Calculated properties

Calculations on a single F-for-O substitution in an amorphous oxide with cation composition In:Ga:Zn = 5:1:3 (at an O site originally bonded to Ga at 1.79 Å, Zn at 1.88 Å, In at 2.10 Å) with HSE06 (relaxed in HSE06) (remark: a learned potential made the glass; not checked against measurements; one site in one model) yield a Fermi level, counted upwards from the conduction band minimum, at which the ion takes two electrons and parts into a neutral O vacancy and a distant ion (charge +1) of 0.64 eV.
With HSE06, we obtain for a rhenium atom occupying a gallium lattice site in monoclinic ordered Ga0.125Al0.875N in Cm (an ordered alloy) a nearest-neighbor Re-N distance (charge state -2) of 1.85 angstrom and a magnitude of the Re displacement from its lattice site for defect charge -2 of 0.62 angstrom.
With binary-encounter-Bethe (BEB) theory on G0W0 levels//ωB97X-D3(BJ), we obtain for gaseous ZnCl2(AsH3) (name: (arsine)dichlorozinc) (remark: not checked against measurements) a total electron-impact ionization cross section Q_ion(100 eV) of 14.3 Å², a total electron-impact ionization cross section Q_ion(200 eV) of 11.4 Å², a total electron-impact ionization cross section Q_ion(500 eV) of 6.86 Å² and a total electron-impact ionization cross section Q_ion(1000 eV) of 4.25 Å².
With optB88-vdW on rev-vdW-DF2 geometries, we obtain for an ordered monolayer of the thiol C12H26S (R-SH → RS* + ½ H2, R = dodecyl) on bare Ti(0001) (5.39 molecules per nm², 2 per cell) (remark: not checked against measurements; r2SCAN+rVV10's magnetism here may be an artefact; without spin, though the layer may be magnetic) an energy of reaction per attached molecule starting from the unfunctionalised substrate and the gas (negative if downhill) of -4.14 eV.
With RPBE//rev-vdW-DF2, we obtain for atomic I adsorbed on Al-terminated θ-CuAl2(001) precovered with 6.2 C2H5 per nm² (1.46 nm² cell) (remark: the same calculation in rev-vdW-DF2 missed its lab check on clean surfaces; the surface itself rearranges; the layer has a lower arrangement that the search missed) a chemisorption or physisorption energy (negative if bound) of -1.02 eV and a ΔE_ads relative to the clean surface (positive = weaker adsorption) of 1.36 eV.
With ωB97M-V/C-PCM//B3LYP-D4, we obtain for the combined attack of HF and H3O⁺ on a SiF3-N(CH3)SiH3 cluster representing SiCN with Si–N bond rupture in aqueous medium (3 further explicit waters, etchant at 1 mol/L, its parts already together, associative path) (remark: this method missed its lab check; no saddle was found, so a constrained structure stands in for it) a Gibbs free energy of TS3 (Si-N bond cleavage) relative to the separated reactants at 25 °C of 12.2 kJ mol⁻¹.
Calculations on interstitial oxygen in ordered Hf0.5Zr0.5O2 in Pc (net spin 1 μB at charge +1 and 0 μB at charge 0) with HSE06 (remark: one charge is never the lowest (negative U)) yield a transition level ε(+/0) measured from the VBM of 0.82 eV and a transition level ε(+/0) measured down from the CBM of 4.80 eV.
With DD-PBE0 on HSE06 geometries, we obtain for a titanium atom occupying an aluminum lattice site in aluminium nitride (AlN) (charge 0, spin 1/2, about Cs symmetry) a net unpaired spin on all aluminum atoms combined of 0.05 electrons, a net unpaired spin on all nitrogen atoms combined of 0.08 electrons and a net unpaired spin on all titanium atoms combined of 0.87 electrons.
Calculations on the arsenic-beryllium pair (As_{Ga}–Be_{Ga}) in gallium monoarsenide (GaAs) (charge +1, atom: Be with 4 As at 2.27 to 2.34 Å, part of the defect) with PBEsol ΔSCF on r2SCAN geometries (remark: such values missed their lab check, which had only other elements; one k-point can split like atoms by about 0.3 eV; less sure, as charge may have moved towards the hole) yield a Be 1s BE shift referenced to the beryllium-on-gallium defect with charge -1 of 0.50 eV.
With r2SCAN+rVV10, we obtain for the band of the O-H stretch of OH bonded to two Al (the lower in wavenumber of 2 such; one mode per cell) at the reacting site before the step Ru(chd)(CO)3 → Ru(chd)(CO)2* + CO (chd = 1,3-cyclohexadiene) on hydroxylated alpha-Al2O3 (0001) carrying 15.3 × 10¹⁴ bridging OH/cm² (1.4 nm² cell) (remark: not checked against measurements) an IIR per cell (E ⊥ surface) of 7.2 km/mol.
With PBEsol, we obtain for Cl randomly substituted for Mo in cubic molybdenum (Mo) in Im-3m (6.0 per 100 lattice sites) a density of 10.1 g/cc and a volume change relative to the perfect crystal with the same number of lattice sites (uncertainty at least 0.5 percentage points) of 0.0 %.
Calculations on Si–N bond cleavage by aqueous HF2⁻ in the silicon nitride cluster model SiF3-NHSiH3 (6 further explicit waters, etchant at 1 mol/L, an alternative to the lowest path found, associative path) with PBE0-D3(BJ)/SMD//B3LYP-D4 (remark: this method missed its lab check; the vibrations don't confirm a saddle; ωB97M-V's Si-N barriers are far below those from measured etch rates) yield a ΔG‡(25 °C, largest rise from reactants or any earlier minimum) of 32.7 kJ mol⁻¹.
With harmonic transition-state theory on rev-vdW-DF2, we obtain for the reaction Rh(cod)(Cp)* → Rh(cyclo[CCHCHCHCH])(cod)* + H* on Rh(111) precovered with 7.6 O per nm² (1.57 nm² cell, cod: 1,5-cyclooctadiene) (remark: this method missed its lab check on clean surfaces' barriers; the layer has a lower arrangement that the search missed; the layer rearranges into a higher form than its reference, and a lower one may exist; the search may have missed a lower arrangement of the layer; any barrier to entering the layer is left out; may be too fast, as any rise to the separated fragments isn't counted) a base-10 logarithm of the reaction probability per incident gas molecule at 300 °C, if not blocked by the layer of 0.0.
With HSE06 ΔSCF on r2SCAN geometries, we obtain for the indium-titanium pair (In_{Ga}–Ti_{Ga}) in beta-gallium sesquioxide in C2/m (charge +1, on the Ga site with 6 O at 1.94 to 2.07 Å, atom: O with 1 Ga at 1.87 Å, 1 Ti at 1.87 Å and 1 In at 2.16 Å, 1.9 Å from the defect) (remark: such values missed their lab check) an O 1s core-level shift relative to the same site in the perfect crystal of 0.69 eV and an O 1s core-level shift with respect to the site-averaged pristine bulk value of 0.46 eV.
With HSE06, we obtain for N on O's site in amorphous Ga-Zn oxide (Ga:Zn = 2:1) (mean over 7 sites with 2 Ga + 1 Zn around the replaced O) (remark: a learned potential made the glass; not checked against measurements, and a related check on crystals missed) an O-vacancy filling reaction energy vs. ½N2 (q_empty = 0, q_filled = -1, EF at CBM, favorable below zero) of -0.20 eV.
Calculations on a Si atom (in H2ISi; bonded to 2 H and I, and to O of the surface) of reacted SiH2I2 (split into H2ISi (on O) and I (on La)) on hydroxylated hexagonal La2O3(0001) (10.0 OH/nm²) (coverage 0.83 per nm²) with HSE06 ΔSCF on r2SCAN+rVV10 geometries (remark: its lab check passed, but had no case like this; one of several forms of this termination; the surface is metastable, as it has a lower form; other products may be lower; a little less sure, as it converged slowly) yield a Si 2p3/2 BE (vs. E_vac of the adsorbate-free surface, one-point calibration to experiment) of 105.04 eV.